Computed values

| Compound | Space group | Case | Method | Remark | Fermi contact hyperfine coupling of ⁵³Cr [MHz] | ⁵³Cr dipolar hyperfine coupling A_dip (A∥ = A_iso + 2A_dip) [MHz] |
|---|---|---|---|---|---|---|
| HfZrO₄ | Pc | Cr_Hf defect, polar orthorhombic phase, Hf and Zr in alternate (001) planes, charge 0, spin 1, about C1 symmetry, nucleus: Cr with 6 O at 1.79 to 2.15 Å, part of the defect and with the most spin | HSE06 | transition-metal guests' couplings missed their lab check; the orbital term is left out, and may be large | 28.7 | -11.5 |